Compound; Space group; Case; Method; Remark; Result
In3GaSeS3; Pm, No. 6; silicon substituting for indium (next to 1 In and 3 S), 1 in 12; r2SCAN meta-GGA; -; "lattice constant a 4.588 Å; lattice constant b 3.905 Å; lattice constant c 10.63 Å; mean distance from the doped site to its 4 nearest neighbours 2.371 Å; change in volume per atom -3.714 %"
PtTe5; P2/m, No. 10; (1 0 0) surface, 15.3 Å film; DFT-LDA; -; work function 4.95 eV
rock-salt SrS; Fm-3m; (001) surface, 17.9 Å film; DFT-LDA; -; ionization energy 4.78 eV
CsLiTlBi; R3m, No. 160; tin substituting for bismuth, 1 in 8; HSE06 hybrid DFT; doubtful: it includes the strain energy of another functional's geometry; substitution energy 1.04 eV
In4NAs3; P-4m2, No. 115; neutral indium vacancy (next to 4 As), 32-atom cell, from the pure elements; r²SCAN+rVV10; doubtful: it includes the strain energy of another functional's geometry; defect formation energy 3.41 eV
Pb8S4Se3Te; P-1, No. 2; neutral lead vacancy (site 2 of 4), 32-atom cell, from the pure elements; HSE06 hybrid DFT; doubtful: it includes the strain energy of another functional's geometry; defect formation energy 2.56 eV
ordered CdS0.25Se0.75; Pmm2, No. 25; arsenic substituting for sulfur, 1 in 4; AM05; doubtful: it includes the strain energy of another functional's geometry; substitution energy 2.02 eV
Ru2RhCoAl4; R3m, No. 160; (11-20) surface, 8.3 Å film; DFT-LDA; -; work function 4.98 eV
Sn3Si3N8; Imm2; -; rev-vdW-DF2; doubtful: it includes the strain energy of another functional's geometry; energy of formation -0.32 eV/atom
HfFePtAl; F-43m, No. 216; -; MACE-MPA-0 (machine-learned potential); -; bulk modulus 170 GPa
ScGaIn6Al2N10; C2, No. 5; -; HSE06 hybrid DFT; -; "density 6.009 g/cm³; mean distance to the nearest neighbour 2.053 Å; lattice constant a 4.812 Å; lattice constant b 23.81 Å; lattice constant c 4.812 Å; β of the conventional cell 90.02 °"
AgIn4; I4/mmm; (110) surface, 9.3 Å film; SCAN+rVV10; -; work function 4.14 eV